Computed values

compound & case & theory & remark & result \\
\hline
freestanding MgO thin film with (100) surfaces and 8 cation layers derived from the Fm-3m rocksalt structure & 2×2 supercell, 4 HF adsorbed on each surface per 35 Å² cell & r2SCAN+rVV10 & not checked against measurements; sensitive to the arrangement of H; the k-mesh can miss a band edge & electron affinity (from the bulk band edge, mean of both faces) -0.27 eV \\
freestanding Hf$_{0.5}$Zr$_{0.5}$O$_2$ membrane with (100) faces and 6 cation layers, derived from the centrosymmetric Pbcn polymorph & bare slab biaxially strained by -3%, Hf and Zr on alternating cation planes, indices based on a 4.9 × 5.7 × 5.2 Å unit cell & one-shot HSE06 on r2SCAN+rVV10 orbitals and geometries & not checked against measurements; it may have no barrier to the lower form; only metastable; the k-mesh can miss a band edge & electron affinity (from the bulk band edge, face with the higher vacuum level) 2.31 eV; electron affinity (from the bulk band edge, face with the lower vacuum level) 2.05 eV \\
freestanding (011)-oriented antipolar Pbca HfO$_2$ thin film with a thickness of 8 cation layers & Miller indices referred to a 10.0 × 5.2 × 5.0 Å cell, 6 H$_2$O adsorbed per 72 Å² surface cell on each side & one-shot HSE06 on r2SCAN+rVV10 orbitals and geometries & not checked against measurements; some molecules are loosely bound and turn easily; sensitive to the arrangement of H; the k-mesh can miss a band edge & electron affinity (from the bulk band edge, mean of both faces) 0.86 eV \\
free-standing 5-cation-layer (10$\bar{1}$0) slab of hexagonal P-3m1 La$_2$O$_3$ & Miller indices referred to a 3.9 × 3.9 × 6.1 Å cell, clean surface & HSE06 on r2SCAN+rVV10 geometries & not checked against measurements; the k-mesh can miss a band edge & electron affinity (from the bulk band edge, face with the higher vacuum level) 0.97 eV; electron affinity (from the bulk band edge, face with the lower vacuum level) 0.94 eV \\
free-standing (011) slab of polar orthorhombic (Pca21) ZrO$_2$ with 8 cation layers & polarization along c, per 38 Å² cell: 4 H$_2$O on each side, 1 H⁺ removed from the positive side and added to the negative side & r2SCAN+rVV10 & not checked against measurements; some molecules are loosely bound and turn easily; sensitive to the arrangement of H; the k-mesh can miss a band edge & electron affinity (polarization's negative face) 1.28 eV \\
I41/amd TiO$_2$ (anatase) as a freestanding (101) slab 6 cation layers thick & 2×1 cell, bare faces, 1 tantalum in place of titanium and 1 nitrogen in place of oxygen per 39 Å² cell, dopants in the middle layers & one-shot HSE06 on r2SCAN+rVV10 orbitals and geometries & not checked against measurements; one-shot gaps come out too wide in this compound; the k-mesh can miss a band edge & electron affinity (mean of both faces) 4.29 eV; calculated band gap (counting any surface states) 3.57 eV \\
(100) slab in vacuum with 6 cation layers cleaved from bulk θ-Al$_2$O$_3$ (space group C2/m) & 1 × (3 O → 2 N) per face per 33 Å² cell, 2×1 surface cell, indices w.r.t. the 11.8 × 2.9 × 5.6 Å cell & one-shot HSE06 on r2SCAN+rVV10 orbitals and geometries & not checked against measurements; the k-mesh can miss a band edge & electron affinity (from the bulk band edge, mean of both faces) 3.02 eV \\
freestanding SnO$_2$ thin film with (100) surfaces and 3 cation layers derived from the orthorhombic α-PbO$_2$-type structure (Pbcn) & Miller indices referred to a 4.7 × 5.7 × 5.2 Å cell, clean surface & r2SCAN+rVV10 & not checked against measurements; the k-mesh can miss a band edge & electron affinity (from the bulk band edge, mean of both faces) 6.84 eV \\
freestanding (0001)-oriented film of wurtzite ZnO (P63mc, 6 cation layers thick) & 2×2 lateral supercell (A = 36 Å²), Cl⁻ anions added on the positive polar face and H⁺ cations on the negative one, 4 per face & r2SCAN+rVV10 & not checked against measurements; some molecules are loosely bound and turn easily; sensitive to the arrangement of H; the k-mesh can miss a band edge & electron affinity (from the bulk band edge, polarization's positive face) 6.16 eV; electron affinity (from the bulk band edge, polarization's negative face) 3.02 eV \\
unsupported ultrathin film of alpha-phase Ga$_2$O$_3$ (corundum, R$\bar{3}$c) consisting of 10 cation layers parallel to (11$\bar{2}$0) & Miller indices referred to a 5.0 × 5.0 × 13.4 Å cell, clean surface & one-shot HSE06 on r2SCAN+rVV10 orbitals and geometries & not checked against measurements; the k-mesh can miss a band edge & electron affinity (from the bulk band edge, mean of both faces) 4.53 eV \\
freestanding TiO$_2$ thin film with (001) surfaces and 6 cation layers derived from the orthorhombic α-PbO$_2$-type structure (Pbcn) & orientation referred to a 4.5 Å × 5.5 Å × 4.9 Å cell, 2×1 periodic cell, after adsorption of 3 H$_2$O per 50 Å² on each face & r2SCAN+rVV10 & not checked against measurements; sensitive to the arrangement of H; the k-mesh can miss a band edge & electron affinity (from the bulk band edge, mean of both faces) 3.54 eV \\
free-standing (111)-cut slab of CaF₂-type CeO$_2$ (Fm-3m) containing 6 cation planes & bare 1×2 slab & r2SCAN+rVV10 & not checked against measurements; the k-mesh can miss a band edge & electron affinity (from the bulk band edge, mean of both faces) 4.50 eV \\